First-principles data

Cd31NiSe32 (P-1) | DFT (r2SCAN) | magnetic moment: 0.00 μB per atom
orthorhombic In3CuSb2Te2(010) slab (#42) | r2SCAN+rVV10 | semilocal ionisation energy: 4.61 eV | semilocal electron affinity: 4.34 eV
hexagonal Ru3ThB2(20-21) slab (#191) | DFT (r2SCAN) | surface energy: 2.09 J/m²
rhombohedral MnV3Ta2 (#166) | DFT (r2SCAN) | density: 10.93 g/cm³ | energy above competing phases: -38 meV/atom | cohesive energy: 5.72 eV/atom | states at Fermi level: 0.39 per eV per atom
trigonal NbTi3Ge2C2 (#156) | DFT (r2SCAN) | volume: 13.5 Å³ per atom
aluminium (Al) | DFT (r2SCAN) | root-mean-square Fermi velocity: 15.71 10⁵ m/s | plasma frequency along a: 12.33 eV | plasma frequency along b: 12.33 eV | plasma frequency along c: 12.33 eV
Ca3Al3N5 (P-1) | DD-RSH-CAM | calculated excess of the least direct gap over the band gap by DD-RSH-CAM: 0.16 eV
trigonal CrTiAs2(20-21) slab (#164) | DFT (r2SCAN) | surface energy: 1.35 J/m²
orthorhombic GaSr3P3(001) slab (#64) | DFT (r2SCAN) | surface energy: 0.48 J/m²
tetragonal NbZr4Te4(310) slab (#87) | DFT (r2SCAN) | work function: 3.46 eV
tetragonal Zn2SeS (#115) | DFT (r2SCAN) | formation energy: -0.91 eV per atom
cubic Zn8Te7S(110) slab (#216) | DFT (r2SCAN) | surface energy: 0.30 J/m²
cubic Cr4GaS8(100) slab (#216) | DFT (r2SCAN) (remark: on (100), nearest to S) | barrier to splitting gaseous H2 in r2SCAN: 1.04 eV | barrier to splitting adsorbed H2 in r2SCAN: 1.13 eV | transition-state energy for splitting H2 in r2SCAN: 1.04 eV
tetragonal Ce5Si3 (#140) | DFT (r2SCAN) | bulk modulus: 60 GPa
monoclinic AlNd2Ge6 (#12) | DFT (r2SCAN) | density: 6.54 g/cm³ | energy above competing phases: 21 meV/atom | states at Fermi level: 0.24 per eV per atom
tetragonal AgTc2Ti3 (#123) | r2SCAN+rVV10 | formation energy: -0.40 eV per atom
monoclinic Cu2GeSe2S (#9) | hybrid DFT (HSE06) | calculated band gap: 0.87 eV
trigonal MnLaSbO6 (#149) | r2SCAN+U (on a learned potential's structures, which DFT didn't relax again where its forces were small, with any size correction from that potential's own relaxations) | migration barrier for O by vacancies in all three directions: 2.48 eV
tetragonal Ga4Co3Mn(104) slab (#123), slab: large | DFT (r2SCAN) | adsorption energy of F by r2SCAN: -0.967 eV
rhombohedral Al8Ta12CN3 (#155), ISPIN = 1 | DFT (r2SCAN) | volume: 14.4 Å³ per atom
orthorhombic CdSiN2 (#33), neutral nitrogen vacancy | DFT (r2SCAN) (remark: unsure) | change of the net moment by a vacancy: 0.00 μB
rhombohedral Ga2Ti3C2 (#166) | DFT (r2SCAN) | magnetic moment: 0.00 μB per atom
orthorhombic In15MoAs16 (#42) | HSEsol | magnetic moment: 0.09 μB per atom
Li2Ti4O9 (P-3c1) | hybrid DFT (HSE06) | calculated band gap: 4.68 eV
tetragonal Pd3La4GeSb8 (#111), ISPIN = 1 | r2SCAN+rVV10 | density: 7.83 g/cm³ | cohesive energy: 4.45 eV/atom | states at Fermi level: 0.339 per eV per atom
orthorhombic Sn3Ag5Sr2 (#72) | DFT (r2SCAN) | volume: 24.9 Å³ per atom
orthorhombic In3Cu2La3 (#63) | r2SCAN+rVV10 | shear modulus: 24 GPa | Young's modulus: 63 GPa
triclinic Mo6InGd3O24 (#1) | DFT (r2SCAN) (remark: the magnetic order is undecided) | largest atomic moment: 6.88 μB | magnetisation: 0.53 T | lead of parallel spins over the best other order: 0.0 meV per magnetic atom
Hf2CoCuGe2 (Pmc21) | DFT (r2SCAN) | largest atomic moment: 1.07 μB | magnetisation: 0.00 T | size of the spin polarisation at Fermi level: 0.00 % | lead of parallel spins over the best other order: -33 meV per magnetic atom
tetragonal Dy5Si2B8 (#127) | DFT (r2SCAN) | volume: 14.1 Å³ per atom
orthorhombic La4SrBaO8 (#26) | hybrid DFT (HSE06) | formation energy: -3.25 eV per atom
BeCdSn2P4 (I-42m) | hybrid DFT (HSE06) | magnetic moment: 0.00 μB per atom